DFT results

With r²SCAN+rVV10 with HSE06 band edges, we obtain for a Sb dopant on a Te site in NaCsTe (space group P4/nmm, No. 129) a free-to-bound emission linewidth at 300 K (hole capture in charge state -1) of 0.35 eV. Calculations on a vacancy on the Be sublattice in BeCdS₂ (space group I-42d, No. 122) with r²SCAN with HSE06 band edges yield a 300 K emission peak width (FWHM) for capture of a CBM electron by the -1 charge state of 0.40 eV. Calculations on Li on Mg's site in Mg2SiO4 (space group Fd-3m) with r²SCAN with HSE06 band edges (remark: further charges may be stable) yield a 300 K emission peak width (FWHM) for capture of a CBM electron by the 0 charge state of 0.82 eV. With r²SCAN with HSE06 band edges, we obtain for a Mn dopant on a Sc site in Sc₃YO₆ (space group Ia-3, No. 206) (remark: further charges may be stable) a free-to-bound emission linewidth at 300 K (hole capture in charge state -1) of 0.70 eV. With HSE06, we obtain for a vanadium dopant on a Si site in zinc-blende SiC (remark: further charges may be stable) a free-to-bound emission linewidth at 300 K (hole capture in charge state 0) of 0.43 eV. With r²SCAN with HSE06 band edges, we obtain for Zr on Y's site in YVO4 (space group I41/amd) (remark: further charges may be stable) a free-to-bound emission linewidth at 300 K (hole capture in charge state 0) of 0.69 eV. Calculations on a Nb dopant on a Hf site in HfCa₂O₄ (space group Pbam, No. 55) with r²SCAN with HSE06 band edges yield a free-to-bound emission linewidth at 300 K (hole capture in charge state 0) of 0.73 eV. Calculations on Al on Ge's site in CaGeO3 (space group I41/a) (site 8d at 0 0 0.5) with r²SCAN with HSE06 band edges (remark: further charges may be stable) yield a 300 K emission peak width (FWHM) for capture of a CBM electron by the 0 charge state of 0.71 eV. With r²SCAN with HSE06 band edges, we obtain for Br on S's site in Li4P2S6 (space group P-3m1) (site 6i at 0.23 0.77 0.24) a free-to-bound emission linewidth at 300 K (hole capture in charge state 0) of 0.54 eV. With r²SCAN with HSE06 band edges, we obtain for Li vacancy in β-Li3PO4 (space group Pmn21) (site 2a at 0 0.16 0) (remark: further charges may be stable) a 300 K emission peak width (FWHM) for capture of a CBM electron by the 0 charge state of 0.87 eV. With HSE06, we obtain for a F dopant on an O site in bixbyite Sc₂O₃ a free-to-bound emission linewidth at 300 K (hole capture in charge state 0) of 0.69 eV. With r²SCAN with HSE06 band edges, we obtain for a vacancy on the La sublattice in La₃ONS₂ (space group C2/m, No. 12) (site 4i at 0.2 0 0.67) a 300 K emission peak width (FWHM) for capture of a CBM electron by the -2 charge state of 0.52 eV. With r²SCAN+rVV10 with HSE06 band edges, we obtain for a Te interstitial in HgLiCsTe₂ (space group I-4m2, No. 119) a 300 K emission peak width (FWHM) for capture of a CBM electron by the +1 charge state of 0.37 eV. With r²SCAN+rVV10 with HSE06 band edges, we obtain for N on O's site in C6H5K2NaO7 (space group P-1) (site 2i at 0.41 0.09 0.2) a free-to-bound emission linewidth at 300 K (hole capture in charge state -1) of 0.69 eV. With r²SCAN+rVV10 with HSE06 band edges, we obtain for a vacancy on the Te sublattice in Y₂Te₃ (space group R-3m, No. 166) (site 6c at 0 0 0.22) (remark: further charges may be stable) a 300 K emission peak width (FWHM) for capture of a CBM electron by the +2 charge state of 0.33 eV. Calculations on C on Al's site in rhombohedral Al4C3 (space group R-3m) (site 6c at 0 0 0.13) with r²SCAN with HSE06 band edges yield a free-to-bound emission linewidth at 300 K (hole capture in charge state 0) of 0.35 eV.